First-principles data

amorphous WO3 with 4.1 OH per nm² (a model of tungsten's native oxide), reaction O-[C5H13O2Si]* + HfCl4 → O-HfCl3* + [C5H13O2Si]Cl at a full inhibitor layer of trimethoxy(propyl)silane (bound by Si(nPr)(OMe)3 + H* → SiC5H13O2* + CH4O; 2.0 per nm²), 1.46 nm² cell, gas at 10 Pa / transition-state theory on ωB97M-V//r2SCAN+rVV10 (remark: not checked against measurements; from a constrained structure, not a true saddle; one patch of a glass that a learned potential made; with estimated vibrations) / log k (base 10, k in s⁻¹) for the surface reaction from the adsorbed state at 250 °C -9.7
amorphous Si3N4 with 4.3 F and 4.3 NH per nm², reaction F* + Hf(OtBu)4 → OtBu* + HfF(OtBu)3 (Hf(OtBu)4 = tetrakis(tert-butoxo)hafnium), 1.16 nm² cell / HSE06-D3(BJ)//r2SCAN+rVV10 (remark: not checked against measurements; its edge-sharing tetrahedra may be unusually reactive; one patch of a glass that a learned potential made; the slab has a lower form) / energy of the adsorbed products relative to the separated reactants -1.77 eV / E(separated products) − E(separated reactants) -0.34 eV / energy required to desorb the gaseous product 1.43 eV
amorphous HfO₂ surface with an OH density of 6.7 nm⁻², reaction C2H5S* + H2O → EtSH + OH* at a full inhibitor layer of ethanethiol (bound by EtSH + OH* → C2H5S* + H2O; 3.3 per nm²), lateral cell area: 1.19 nm² / ωB97M-V//r2SCAN+rVV10 (remark: r2SCAN+rVV10 missed its lab check on layers' densities and losses; one patch of a glass that a learned potential made; the reference surface relaxed to a lower form) / energy of the adsorbed products relative to the separated reactants -0.69 eV / E(separated products) − E(separated reactants) 0.06 eV / energy required to desorb the gaseous product 0.75 eV
bare (0001) face of ruthenium, tricarbonyl(trimethylenemethane)ruthenium adsorbed on a full inhibitor layer of butylsilane (bound by SiH3(nBu) → SiC4H10* + H2; 6.3 per nm²), less one molecule per cell,, lateral cell area: 1.57 nm² / rev-vdW-DF2//r2SCAN+rVV10 (remark: not checked against measurements; the reference layer relaxed to a lower form) / molecular ΔE_ads (negative for binding) -0.37 eV
amorphous Al₂O₃ surface with an OH density of 7.2 nm⁻², reaction butanal → butanal* (bound by its C and its O, with one of the surface's OH pulled off it and onto the C in the product's settled form), lateral cell area: 1.11 nm² / HSE06-D3(BJ)//r2SCAN+rVV10 (remark: r2SCAN+rVV10 missed its lab check on barriers; one patch of a glass that a learned potential made; the slab has a lower form) / transition-state level, with the zero of energy at the separated reactants 0.29 eV
methyl-terminated amorphous SiO₂ with residual OH (2.8 Si-CH₃ and 1.4 OH per nm²), a model of SiOCH, H2 adsorbed on a full inhibitor layer of butyltrihydroxysilane (bound by Si(nBu)(OH)3 → SiC4H11O3* + H*; 2.8 per nm²), lateral cell area: 1.45 nm² / rev-vdW-DF2//r2SCAN+rVV10 (remark: r2SCAN+rVV10 missed its lab check on layers' densities and losses; one patch of a glass that a learned potential made; the slab may have a lower form) / molecular ΔE_ads (negative for binding) -0.10 eV
bare (0001) face of cobalt, reaction C4H9S* → C4H9* + S* at a full inhibitor layer of butanethiol (bound by BuSH → C4H9S* + ½ H2; 6.1 per nm²), lateral cell area: 1.47 nm² / transition-state theory on rev-vdW-DF2//r2SCAN+rVV10 (remark: r2SCAN+rVV10 missed its lab check on layers' densities and losses; other bonds change too; the product can fall back, so it assumes a further step that takes 1 s; the products may lie far above their lowest places; with estimated vibrations) / log10(net TOF / s⁻¹) at 150 °C, without competing reactions -9.8 / log10(net TOF / s⁻¹) at 250 °C, without competing reactions -8.0 / log10(net TOF / s⁻¹) at 350 °C, without competing reactions -6.7
bare Mo(110), (1,3-cyclohexadiene)(p-cymene)ruthenium adsorbed, 1.12 nm² cell / r2SCAN+rVV10 (remark: crowded by its periodic images; the adsorbed molecule has a nearly broken bond) / adsorption-induced change in cell dipole moment, positive with the positive end outward 0.89 e Å / adsorption-induced work function change -1.49 eV / zero-point energy correction to the adsorption energy -0.23 eV / adsorption entropy ΔS_ads at 250 °C and 1 bar, harmonic approximation -237 J/(mol K)
W(110), with half a layer of O in threefold hollows (2×1), reaction Ru(tmm)(CO)3 → Ru(CO)3* + tmm* (Ru(tmm)(CO)3 = tricarbonyl(trimethylenemethane)ruthenium), 1.13 nm² cell, gas at 10 Pa / transition-state theory on r2SCAN+rVV10 (remark: this method missed its lab check on sticking probabilities; a bond of the adsorbed molecule is much longer than in the gas; a lower, reacted state exists; a structure isn't fully relaxed; the saddle covers only part of the step; the saddle may be that of another motion; with estimated vibrations) / log10 of the pre-exponential factor for the reaction from the adsorbed state in s⁻¹ at 250 °C 13.0 / log k (base 10, k in s⁻¹) for the surface reaction from the adsorbed state at 250 °C 1.3
clean (100) surface of TiC, reaction Hf(NEtMe)4 → Hf(NEtMe)3* + NEtMe* (Hf(NEtMe)4 = tetrakis(ethylmethylamido)hafnium), 1.21 nm² periodic slab, gas held at 10 Pa / transition-state theory on rev-vdW-DF2//r2SCAN+rVV10 (remark: this method missed its lab check on sticking probabilities; a higher saddle may lie on the way; crowded by its periodic images) / Arrhenius parameter E_a for the rate constant from the adsorbed state at 250 °C 0.91 eV / log k (base 10, k in s⁻¹) for the surface reaction from the adsorbed state at 250 °C 5.2 / decadic logarithm of the reverse reaction rate constant, k in s⁻¹, at 250 °C 4.9 / log10(forward TOF / s⁻¹) at 250 °C, without the back reaction 3.6
bare Cu(111), reaction Ir(MeCp)(chd) → Ir(chd)* + MeCp* (Ir(MeCp)(chd) = (1,3-cyclohexadiene)(methylcyclopentadienyl)iridium), 0.88 nm² cell / RPBE//r2SCAN+rVV10 (remark: not checked against measurements) / ΔE_rxn (separated reactants → adsorbed products, surface annealed) 1.43 eV
Si(110) covered by a monolayer of hydrogen (one atom bound to each uppermost Si), reaction Si-H* + MoOCl4 → Si-MoOCl3* + HCl, lateral cell area: 1.25 nm² / r2SCAN+rVV10 / length of the new Mo-Si bond in the product 2.77 Å